Calculated properties

Within r2SCAN, C on the O site complexed with Y on the Zr site (CO–YZr) in HfZrO4 (No. 7) (polar o-phase, alternating Hf/Zr (001) layers, q = -1, 4-coordinate O site, defect point group C1) is found to have a C–O bond length at the defect of 1.586 Å and a net μ_spin of 0 μ_B.